DFT results

With GGA-PBEsol, we obtain for one Ru ad-atom on Ru(0001) covered by 1.0 ML of pseudomorphic Ni (remark: the added element's arrangement is assumed) a distance to the closest Ni atom at the transition state for the easiest surface hop of 2.23 angstrom, a saddle-point height over the outermost atom of the clean surface, lowest-energy hopping path of 1.46 angstrom, a net Bader charge at the saddle point of the lowest-energy hopping path of -0.01 e and an absolute Hirshfeld spin moment of the adatom at the saddle point of the easiest hop of 2.03 μB.
Calculations on a single Mo atom adsorbed on clean NiAl(110) with r2SCAN+rVV10 (remark: functionals disagree on its spin) yield a nearest-neighbour distance to Ni at the preferred adsorption site of 2.53 angstrom, a had at the global-minimum site (zero at the clean surface's outermost atom) of 1.89 angstrom, a QTAIM (Bader) charge at the minimum-energy site of 0.10 e and an absolute Hirshfeld spin moment of the adatom at its most stable site of 3.79 μB.